{"compound": "PtTeIBr", "space_group": "P21/m", "method": "DFT-HSE06", "calculated least direct gap [eV]": 0.95}
{"compound": "InGeTe", "space_group": "R-3m, no. 166", "method": "DFT-HSE06", "calculated least direct gap [eV]": 0.19, "calculated band gap with spin-orbit coupling [eV]": 0.09, "density [g/cm³]": 5.29, "energy above competing phases [meV/atom]": 38}
{"compound": "In6TeO12", "space_group": "R-3", "method": "DFT-HSE06", "calculated least direct gap [eV]": 2.98, "density [g/cm³]": 7.19, "energy above competing phases [meV/atom]": 13}
{"compound": "MnTaO4", "space_group": "P2/c, no. 13", "method": "DFT-HSE06", "calculated least direct gap [eV]": 3.13}
{"compound": "CaBi2Te4", "space_group": "R-3m, no. 166", "method": "DFT-HSE06", "calculated least direct gap [eV]": 1.09}
{"compound": "Cu2GaAlSe2S2", "space_group": "C2, no. 5", "method": "DFT-HSE06", "calculated least direct gap [eV]": 2.19, "density [g/cm³]": 4.54, "energy above competing phases [meV/atom]": 29}
{"compound": "Tl2WO4", "space_group": "C2, no. 5", "method": "DFT-HSE06", "calculated least direct gap [eV]": 4.35}
{"compound": "AgCuHgSnS4", "space_group": "I-4, no. 82", "method": "DFT-HSE06", "calculated least direct gap [eV]": 0.75}